{"compound": "NiPRh (10-10)", "space_group": "No. 189", "system": "15.3-Å-thick slab", "method": "r²SCAN+rVV10", "surface energy [J/m2]": 2.0}
{"compound": "Sc5ZrAu4", "space_group": "P4/mmm", "system": "(110) surface, 9.4 Å film", "method": "SOGGA", "remark": "doubtful: it includes the strain energy of another functional's geometry", "surface energy [J/m2]": 1.3}
{"compound": "Fe3Ni", "space_group": "R-3m", "system": "(0001) surface, 4.8 Å film", "method": "HISS", "remark": "doubtful: it includes the strain energy of another functional's geometry", "surface energy [J/m2]": 2.0}
{"compound": "Rh2In2Sn", "space_group": "P-3m1", "system": "(10-10) surface, 11.5 Å film", "method": "DFT-LDA", "remark": "doubtful: it includes the strain energy of another functional's geometry", "surface energy [J/m2]": 1.6}
{"compound": "Sn2Ta (101)", "space_group": "No. 140", "system": "6.5-Å-thick slab", "method": "rVV10", "remark": "doubtful: it includes the strain energy of another functional's geometry", "surface energy [J/m2]": 1.2}
{"compound": "Pb4S2Se3Sn (010)", "space_group": "No. 8", "system": "6.4-Å-thick slab", "method": "r2SCAN meta-GGA", "surface energy [J/m2]": 0.4}
{"compound": "AgMgSc4Zn2 (11-20)", "space_group": "No. 166", "system": "7.2-Å-thick slab", "method": "DFT (PBEsol)", "surface energy [J/m2]": 1.3}
{"compound": "Ag2SrTe2 (001)", "space_group": "No. 15", "system": "10.1-Å-thick slab", "method": "DFT (PBEsol)", "surface energy [J/m2]": 0.2}